pristine Ru(0001), bis(ethylcyclopentadienyl)ruthenium adsorbed on a full inhibitor layer of FC6H4NH2 (bound by FC6H4NH2 → C6H5NF* + ½ H2; 2.5 per nm²), in-plane cell area 1.57 nm² | r2SCAN+rVV10 (remark: not checked against measurements) | molecular E_ads, negative for exothermic adsorption: -0.89 eV
clean TiN(100) surface, tricarbonyl(cycloheptatriene)molybdenum adsorbed on a full inhibitor layer of acetylacetone (enol) (bound by Hacac → C5H7O2* + ½ H2; 3.4 per nm²), less one molecule per cell,, in-plane cell area 1.78 nm² | r2SCAN+rVV10 (remark: not checked against measurements) | molecular E_ads, negative for exothermic adsorption: -0.83 eV
bare W(110), MoCl5 adsorbed on a full inhibitor layer of aniline (bound by aniline → C6H6N* + ½ H2; 2.7 per nm²), 1.48 nm² cell | r2SCAN+rVV10 (remark: not checked against measurements; the inhibitors move aside, over an unknown barrier) | molecular E_ads, negative for exothermic adsorption: -3.64 eV
amorphous InGaZnO4 with 6.9 OH per nm², bis(ethylcyclopentadienyl)ruthenium adsorbed on a full inhibitor layer of aniline (bound by aniline + OH* → C6H6N* + H2O; 4.3 per nm²), less one molecule per cell,, 1.16 nm² cell | r2SCAN+rVV10 (remark: not checked against measurements; crowded by its periodic images; one patch of a glass that a learned potential made; the slab has a lower form) | molecular E_ads, negative for exothermic adsorption: -0.87 eV
a-HfO2 (6.7 OH/nm²), HfCl4 adsorbed on a full inhibitor layer of methanethiol (bound by MeSH + OH* → CH3S* + H2O; 3.3 per nm²), less one molecule per cell,, in-plane cell area 1.19 nm² | rev-vdW-DF2//r2SCAN+rVV10 (remark: not checked against measurements; one patch of a glass that a learned potential made) | molecular E_ads, negative for exothermic adsorption: -1.25 eV
bare Cu(111), (1,3-cyclohexadiene)(methylcyclopentadienyl)iridium adsorbed on a full inhibitor layer of aniline (bound by aniline → C6H6N* + ½ H2; 5.4 per nm²), 1.48 nm² cell | r2SCAN+rVV10 (remark: not checked against measurements) | molecular E_ads, negative for exothermic adsorption: -0.51 eV
pristine Mo(110), MoCl5 adsorbed on a full inhibitor layer of benzenethiol (bound by PhSH → C6H5S* + ½ H2; 2.0 per nm²), less one molecule per cell,, in-plane cell area 1.54 nm² | rev-vdW-DF2//r2SCAN+rVV10 (remark: not checked against measurements; its electronic state is in doubt) | molecular E_ads, negative for exothermic adsorption: -6.48 eV
model SiOCH: methylated a-SiO2, 2.8 Si-CH3 nm⁻², 1.4 OH nm⁻², TiI4 adsorbed on a full inhibitor layer of (dimethylamino)trimethylsilane (bound by SiMe3(NMe2) + H* → SiC3H9* + C2H7N; 0.7 per nm²), in-plane cell area 1.45 nm² | HSE06-D3(BJ)//r2SCAN+rVV10 (remark: not checked against measurements; one patch of a glass that a learned potential made; the slab may have a lower form) | molecular E_ads, negative for exothermic adsorption: -0.96 eV